Computed values

1. aqueous equilibrium [TeO(OH)5]⁻ + C6H8O7 ⇌ [Te(C6H5O7)(OH)4]⁻ + 2 H2O, ligand, in any protonation state: citrate: r²SCAN-D4/SMD//B3LYP-D4 with 12 explicit outer waters (remark: not checked against measurements, and ωB97M-V/SMD's mean absolute error on binding constants is 1.8 log units) log K at 25 °C 1.6
2. exchange equilibrium [SiO2(OH)2]^2- + C2H5NO2 <=> [SiO(C2H3NO2)(OH)2]^2- + H2O in aqueous medium, ligand, in any protonation state: acetohydroxamate: r²SCAN-D4/SMD//B3LYP-D4 with no outer waters (remark: not checked against measurements, and ωB97M-V/SMD's mean absolute error on binding constants is 8.1 log units) log K at 25 °C 5.0
3. solution-phase exchange [TeOF3(OH)2]⁻ + HF ⇄ [TeOF4(OH)]⁻ + H2O (solvent: water): ωB97M-V/SMD//B3LYP-D4 with 12 explicit outer waters plus a DLPNO-CCSD(T) correction found without them (remark: not checked against measurements, and ωB97M-V/SMD's mean absolute error on binding constants is 1.8 log units) log K at 25 °C -1.4
4. aqueous-phase association [TeO(OH)2(H2O)] + HF ⇌ [TeF(OH)3(H2O)]: ωB97M-V/SMD//B3LYP-D4 with no outer waters (remark: not checked against measurements, and ωB97M-V/SMD's mean absolute error on binding constants is 8.1 log units) log K at 25 °C 6.2, ΔG°_rxn(25 °C) -35.7 kJ/mol
5. exchange equilibrium [Si(C2H4NO2)(OH)5]^2- + C2H5NO2 <=> [Si(C2H4NO2)2(OH)4]^2- + H2O in aqueous medium, ligand, in any protonation state: glycinate: ωB97M-V/SMD//B3LYP-D4 with 12 explicit outer waters plus a DLPNO-CCSD(T) correction found without them (remark: not checked against measurements, and ωB97M-V/SMD's mean absolute error on binding constants is 1.8 log units) log K at 25 °C -0.7
6. solution-phase exchange [SiO(OH)3]⁻ + C2H5NO2 ⇄ [Si(C2H3NO2)(OH)3]⁻ + H2O (solvent: water), ligand, in any protonation state: acetohydroxamate: DLPNO-CCSD(T)/CBS//B3LYP-D4 plus ωB97M-V/SMD solvation with no outer waters (remark: not checked against measurements, and ωB97M-V/SMD's mean absolute error on binding constants is 8.1 log units) log K at 25 °C 6.4
7. solution-phase exchange [VO(O2)2(H2O)]⁻ + H2O2 ⇄ [VO(H2O2)(O2)2]⁻ + H2O (solvent: water), ligand, in any protonation state: peroxide: ωB97M-V/SMD//B3LYP-D4 with no outer waters (remark: not checked against measurements, and ωB97M-V/SMD's mean absolute error on binding constants is 8.1 log units) log K at 25 °C -3.9, ΔG°_rxn(25 °C) 22.5 kJ/mol
8. the aqueous equilibrium [ZrF3(OH)(H2O)4] + HF ⇌ [ZrF4(H2O)4] + H2O: PBE0-D3(BJ)/SMD//B3LYP-D4 with 12 explicit outer waters (remark: not checked against measurements, and ωB97M-V/SMD's mean absolute error on binding constants is 1.8 log units) log K at 25 °C 8.1
9. aqueous ligand substitution [Hf(HPO4)(OH)2(H2O)3] + H3PO4 → [Hf(HPO4)(H2PO4)(OH)(H2O)3] + H2O, ligand, in any protonation state: phosphate: PBE0-D3(BJ)/SMD//B3LYP-D4 with no outer waters (remark: not checked against measurements, and ωB97M-V/SMD's mean absolute error on binding constants is 8.1 log units) log K at 25 °C 10.5
10. the aqueous equilibrium [NbF5(OH)]⁻ + HF ⇌ [NbF6]⁻ + H2O: PBE0-D3(BJ)/SMD//B3LYP-D4 with no outer waters (remark: not checked against measurements, and ωB97M-V/SMD's mean absolute error on binding constants is 8.1 log units) log K at 25 °C 6.7
11. solution-phase exchange [MoO3F(H2O)]⁻ + HF ⇄ [MoO2F2(OH)]⁻ + H2O (solvent: water): r²SCAN-D4/SMD//B3LYP-D4 with no outer waters (remark: not checked against measurements, and ωB97M-V/SMD's mean absolute error on binding constants is 8.1 log units) log K at 25 °C 6.0
12. the aqueous equilibrium [Hf(OH)4(H2O)2] + C2F3O2⁻ + H⁺ ⇌ [Hf(C2F3O2)(OH)3(H2O)3], ligand, in any protonation state: trifluoroacetate: PBE0-D3(BJ)/SMD//B3LYP-D4 with 12 explicit outer waters (remark: not checked against measurements, and ωB97M-V/SMD's mean absolute error on binding constants is 1.8 log units) log K at 25 °C 4.5
13. reaction [TaO(OH)3(H2O)2] + C2H8O7P2 ⇌ [Ta(C2H6O7P2)(OH)3(H2O)] + 2 H2O in aqueous solution, ligand, in any protonation state: 1-hydroxyethane-1,1-diphosphonate: LC-ωPBE-D3(BJ)/SMD//B3LYP-D4 with no outer waters (remark: not checked against measurements, and ωB97M-V/SMD's mean absolute error on binding constants is 8.1 log units) log K at 25 °C 19.6
14. reaction [VO2(H2O)4]⁺ + H2O2 ⇌ [VO(O2)(H2O)4]⁺ + H2O in aqueous solution, ligand, in any protonation state: peroxide: ωB97M-V/SMD//B3LYP-D4 with no outer waters (remark: not checked against measurements, and ωB97M-V/SMD's mean absolute error on binding constants is 8.1 log units) log K at 25 °C 6.5, ΔG°_rxn(25 °C) -37.1 kJ/mol
15. the aqueous equilibrium [NbO(OH)4(H2O)]⁻ + C2H2O4 ⇌ [NbO(C2O4)(OH)2(H2O)]⁻ + 2 H2O, ligand, in any protonation state: oxalate: ωB97M-V/SMD//B3LYP-D4 with 12 explicit outer waters (remark: not checked against measurements, and ωB97M-V/SMD's mean absolute error on binding constants is 1.8 log units) log K at 25 °C 14.0, ΔG°_rxn(25 °C) -79.7 kJ/mol
16. formation of [Zr(NO3)(OH)3(H2O)2] from [Zr(OH)4(H2O)2], NO3⁻ and H⁺ in aqueous solution with release of H2O, ligand, in any protonation state: nitrate: ωB97M-V/SMD//B3LYP-D4 with no outer waters and a literature proton hydration energy (remark: not checked against measurements, and ωB97M-V/SMD's mean absolute error on binding constants is 8.1 log units) log K at 25 °C 3.5, ΔG°_rxn(25 °C) -20.0 kJ/mol
17. the aqueous equilibrium [WF6(OH)]⁻ + HF ⇌ [WF7]⁻ + H2O: r²SCAN-D4/SMD//B3LYP-D4 with no outer waters (remark: not checked against measurements, and ωB97M-V/SMD's mean absolute error on binding constants is 8.1 log units) log K at 25 °C 2.9
18. reaction [TaO(OH)3(H2O)2] + C4H6O5 ⇌ [Ta(C4H4O5)(OH)3(H2O)] + 2 H2O in aqueous solution, ligand, in any protonation state: L-malate: ωB97M-V/SMD//B3LYP-D4 with 12 explicit outer waters plus a DLPNO-CCSD(T) correction found without them (remark: not checked against measurements, and ωB97M-V/SMD's mean absolute error on binding constants is 1.8 log units) log K at 25 °C 2.1
19. reaction [Zr(OH)4(H2O)2] + C2H5NO2 ⇌ [Zr(C2H4NO2)(OH)3(H2O)] + 2 H2O in aqueous solution, ligand, in any protonation state: acetohydroxamate: DLPNO-CCSD(T)/CBS//B3LYP-D4 plus ωB97M-V/SMD solvation with no outer waters (remark: not checked against measurements, and ωB97M-V/SMD's mean absolute error on binding constants is 8.1 log units) log K at 25 °C 10.4
20. solution-phase exchange [TaF5(OH)]⁻ + HF ⇄ [TaF6]⁻ + H2O (solvent: water): PBE0-D3(BJ)/SMD//B3LYP-D4 with 12 explicit outer waters (remark: not checked against measurements, and ωB97M-V/SMD's mean absolute error on binding constants is 1.8 log units) log K at 25 °C 0.3
21. exchange equilibrium [MoO4]^2- + H2O2 <=> [MoO3(O2)]^2- + H2O in aqueous medium, ligand, in any protonation state: peroxide: PBE0-D3(BJ)/SMD//B3LYP-D4 with 12 explicit outer waters (remark: not checked against measurements, and ωB97M-V/SMD's mean absolute error on binding constants is 1.8 log units) log K at 25 °C -0.3
22. aqueous-phase association [Ge(OH)4] + C2H5NO2 ⇌ [Ge(C2H4NO2)(OH)3(H2O)], ligand, in any protonation state: glycinate: ωB97M-V/SMD//B3LYP-D4 with 12 explicit outer waters (remark: not checked against measurements, and ωB97M-V/SMD's mean absolute error on binding constants is 1.8 log units) log K at 25 °C 1.1, ΔG°_rxn(25 °C) -6.1 kJ/mol
23. aqueous ligand substitution [Hf(OH)4(H2O)2] + C3H6O3 → [Hf(C3H4O3)(OH)2(H2O)3] + H2O, ligand, in any protonation state: L-lactate: r²SCAN-D4/SMD//B3LYP-D4 with no outer waters (remark: not checked against measurements, and ωB97M-V/SMD's mean absolute error on binding constants is 8.1 log units) log K at 25 °C 4.9
24. the aqueous equilibrium [SnF(OH)5]²⁻ + HF ⇌ [SnF2(OH)4]²⁻ + H2O: ωB97M-V/C-PCM//B3LYP-D4 with no outer waters (remark: not checked against measurements, and ωB97M-V/SMD's mean absolute error on binding constants is 8.1 log units) log K at 25 °C 11.6
25. the aqueous equilibrium [Sb(OH)3] + HSO4⁻ + H2O + H⁺ ⇌ [Sb(SO4)(OH)(H2O)3], ligand, in any protonation state: sulfate: r²SCAN-D4/SMD//B3LYP-D4 with 12 explicit outer waters (remark: not checked against measurements, and ωB97M-V/SMD's mean absolute error on binding constants is 1.8 log units) log K at 25 °C -1.6
26. aqueous ligand substitution [Si(OH)4] + C4H6O6 → [Si(C4H5O6)(OH)3] + H2O, ligand, in any protonation state: L-tartrate: ωB97M-V/SMD//B3LYP-D4 with 12 explicit outer waters (remark: not checked against measurements, and ωB97M-V/SMD's mean absolute error on binding constants is 1.8 log units) log K at 25 °C 0.6, ΔG°_rxn(25 °C) -3.4 kJ/mol
27. solution-phase exchange [VO(O2)(OH)2]⁻ + H2O2 ⇄ [VO(O2)2(H2O)]⁻ + H2O (solvent: water), ligand, in any protonation state: peroxide: PBE0-D3(BJ)/SMD//B3LYP-D4 with 12 explicit outer waters (remark: not checked against measurements, and ωB97M-V/SMD's mean absolute error on binding constants is 1.8 log units) log K at 25 °C 9.4
28. aqueous equilibrium [TaO(OH)3(H2O)2] + H3P2O7⁻ + H⁺ ⇌ [Ta(H2P2O7)(OH)3(H2O)] + 2 H2O, ligand, in any protonation state: pyrophosphate: r²SCAN-D4/SMD//B3LYP-D4 with no outer waters and a literature proton hydration energy (remark: not checked against measurements, and ωB97M-V/SMD's mean absolute error on binding constants is 8.1 log units) log K at 25 °C 15.6
29. reaction [SnCl2(OH)2(H2O)2] + Cl⁻ + H⁺ ⇌ [SnCl3(OH)(H2O)2] + H2O in aqueous solution: DLPNO-CCSD(T)/CBS//B3LYP-D4 plus ωB97M-V/SMD solvation with no outer waters and a literature proton hydration energy (remark: not checked against measurements, and ωB97M-V/SMD's mean absolute error on binding constants is 8.1 log units) log K at 25 °C 11.0
30. reaction [AsCl(OH)2] + Cl⁻ + H⁺ ⇌ [AsCl2(OH)] + H2O in aqueous solution: LC-ωPBE-D3(BJ)/SMD//B3LYP-D4 with no outer waters and a literature proton hydration energy (remark: not checked against measurements, and ωB97M-V/SMD's mean absolute error on binding constants is 8.1 log units) log K at 25 °C 3.5
31. reaction [TaO(OH)3(H2O)2] + C7H5NO4 ⇌ [Ta(C7H3NO4)(OH)3(H2O)] + 2 H2O in aqueous solution, ligand, in any protonation state: dipicolinate: PBE0-D3(BJ)/SMD//B3LYP-D4 with 12 explicit outer waters (remark: not checked against measurements, and ωB97M-V/SMD's mean absolute error on binding constants is 1.8 log units) log K at 25 °C 13.3
32. the aqueous equilibrium [Ti(OH)4(H2O)2] + C2H4O3 ⇌ [Ti(C2H3O3)(OH)3(H2O)] + 2 H2O, ligand, in any protonation state: glycolate: r²SCAN-D4/SMD//B3LYP-D4 with 12 explicit outer waters (remark: not checked against measurements, and ωB97M-V/SMD's mean absolute error on binding constants is 1.8 log units) log K at 25 °C 11.2